Calculated properties

PET-MAD (a learned potential) predicts that a Σ17(410) grain boundary in Cu with C in hole 2 and its roomy atom taken out has a GB segregation energy E$_{seg}$ per defect of -0.346 eV, a grain boundary energy of 1.26 J/m^2 and an excess volume per unit grain boundary area of 0.696 Å. PET-MAD (a learned potential) gives the second variant of the Σ7(123) boundary in molybdenum with carbon occupying interstice 1 a GB segregation energy E$_{seg}$ per defect of -1.59 eV and an excess volume per unit grain boundary area of 0.344 Å.